compound & space group & method & remark & energy of formation [eV per atom] & measured \\
\hline
LaYO3 & #164 & DFT (PBEsol) & doubtful: it includes the strain energy of another functional's geometry & -3.52 & - \\
RuRh & C2/m & DFT-LDA & doubtful: it includes the strain energy of another functional's geometry & 0.08 & - \\
Mg2Sn3O8 & #186 & SevenNet-l3i5 (machine-learned potential) & - & -1.93 & - \\
ScPb2BiO6 & #225 & SevenNet-l3i5 (machine-learned potential) & - & -1.56 & - \\
Na2ScBiSb & P4/nmm & PET-OMat-S (machine-learned potential) & - & -0.14 & - \\
rock-salt AlAs & Fm-3m & DFT (r2SCAN) & - & -0.27 & AlAs (zincblende, F-43m): formation enthalpy -116.3 kJ/mol (300 K) \\
ordered GeS0.75Te0.25 & #166 & PET-OMAD-S (machine-learned potential) & - & -0.21 & - \\
Li4WO4 & I4/m & DFT (PBEsol) & - & -1.99 & - \\
FeAlO3 & #155 & DFT (PBEsol) & not the ground state & -2.06 & - \\
In2Cd3SnO8 & #8 & SevenNet-0 (machine-learned potential) & - & -1.33 & - \\
KSe3Cl & R3m & DFT (PBEsol) & - & -0.40 & - \\
half-Heusler TiPtGe & F-43m & DFT (PBE) & - & -0.87 & - \\
MgZn6O7 & #12 & DFT-LDA & - & -2.06 & - \\
Mg2Gd2AlSi4 & #64 & PBE+U & - & -0.33 & - \\
CsRbPb2Cl6 & P4/mmm & PW91 & doubtful: it includes the strain energy of another functional's geometry & -1.55 & - \\
PbSi2Ge3 & Cm & DFT (PBE) & doubtful: it includes the strain energy of another functional's geometry & 0.20 & - \\